{"formula": "hydroxylated monoclinic HfO2(-111), with 2.3 terminal OH and 2.3 bridging OH per nm²", "case": "N atom (in C9H17HfN2O3; bonded to 2 C and Hf, and to Hf of the surface; one of 2 alike) of the adsorbed product of the step O-Hf(C5H5)(NMe2)2* + O3 → O-Hf(C5H5)(NMe2)(NMeCH2-OOOH)* (earlier: HfCp(NMe2)3 binds at O-H and loses NMe2 as HNMe2), coverage 0.76 per nm²", "xc": "r2SCAN+rVV10", "remark": "the product may have lower forms", "N–C bond length [Å]": 1.47, "N–Hf bond length [Å]": 2.20, "N–Hf bond length to the surface [Å]": 2.38, "z coordinate relative to the highest non-hydrogen atom of the slab without adsorbate [Å]": 0.6}
{"formula": "uncovered (111) face of CoSi2 with a terminal silicon–cobalt–silicon trilayer", "case": "N atom (bonded to 3 C, and to Si of the surface) of intact adsorbed NMe3, surface coverage 0.91 nm⁻²", "xc": "r2SCAN+rVV10", "N–C bond length [Å]": 1.48, "N–Si bond length to the surface [Å]": 2.04, "z coordinate relative to the highest non-hydrogen atom of the slab without adsorbate [Å]": 2.1}
{"formula": "Ir(111), with a quarter layer of O in fcc hollows (2×2)", "case": "N atom (bonded to 2 C and Sn; one of 2 alike) of intact adsorbed Sn(NMe2)4, coverage 0.98 per nm²", "xc": "r2SCAN+rVV10", "remark": "partly dissociated, with a bond stretched by over 18%", "N–C bond length [Å]": 1.45, "N–Sn bond length [Å]": 2.06, "z coordinate relative to the highest non-hydrogen atom of the slab without adsorbate [Å]": 3.0}
{"formula": "(101) surface of α-cristobalite SiO2 with a single-silanol density of 4.9 nm⁻²", "case": "N atom (in C6H19AlHfN3O2; bonded to 2 C and Hf; one of 3 alike) of the adsorbed product of the step Al-O-H* + Hf(NMe2)4 → Al-O-Hf(NMe2)3* + HNMe2 (earlier: AlMe3 monomer binds at O-H and loses Me as CH4, then H2O replaces the grafted group's Me with OH, releasing CH4 (twice)), surface coverage 0.61 nm⁻²", "xc": "r2SCAN+rVV10", "remark": "the product may have lower forms", "N–C bond length [Å]": 1.45, "N–Hf bond length [Å]": 2.03, "z coordinate relative to the highest non-hydrogen atom of the slab without adsorbate [Å]": 4.6}
{"formula": "0.5 ML O(3-fold hollow)/Mo(110)-(2×1)", "case": "N atom (in C6H16NSi; bonded to 2 C and Si) of reacted SiH3(NiPr2) (split into C6H16NSi (on O) and H (on Mo)), surface coverage 0.89 nm⁻²", "xc": "r2SCAN+rVV10", "remark": "other products may be lower", "N–C bond length [Å]": 1.48, "N–Si bond length [Å]": 1.69, "z coordinate relative to the highest non-hydrogen atom of the slab without adsorbate [Å]": 2.8}
{"formula": "clean (10-10) surface of wurtzite ZnO", "case": "N atom (in C4H12HfN2; bonded to 2 C and Hf, and to Zn of the surface; one of 2 alike) of the adsorbed product of the step Hf(NMe2)3* → Hf(NMe2)2* + NMe2* (earlier: Hf(NMe2)4 dissociates at its bond to NMe2), surface coverage 0.75 nm⁻²", "xc": "r2SCAN+rVV10", "remark": "the product may have lower forms", "N–C bond length [Å]": 1.47, "N–Hf bond length [Å]": 2.32, "N–Zn bond length to the surface [Å]": 2.07, "z coordinate relative to the highest non-hydrogen atom of the slab without adsorbate [Å]": 1.7}
{"formula": "hydroxylated monoclinic ZrO2(-111), with 4.5 bridging OH per nm²", "case": "N atom (in C9H24N3Zr; bonded to 2 C and Zr, and to Zr of the surface; one of 2 alike) of the adsorbed product of the step O-H* + Zr(NEtMe)4 → O-Zr(NEtMe)3* + HNEtMe, coverage 0.75 per nm²", "xc": "r2SCAN+rVV10", "remark": "the product may have lower forms", "N–C bond length [Å]": 1.47, "N–Zr bond length [Å]": 2.18, "N–Zr bond length to the surface [Å]": 2.55, "z coordinate relative to the highest non-hydrogen atom of the slab without adsorbate [Å]": 1.1}
{"formula": "bare Si(100), with buckled dimers (p(2×2))", "case": "N atom (in C4H10N; bonded to 2 C, and to Si of the surface) of reacted SiH3(NEt2) (split into SiH3 (on Si) and C4H10N (on Si)), coverage 0.85 per nm²", "xc": "r2SCAN+rVV10", "remark": "other products may be lower", "N–C bond length [Å]": 1.46, "N–Si bond length to the surface [Å]": 1.72, "z coordinate relative to the highest non-hydrogen atom of the slab without adsorbate [Å]": 1.3}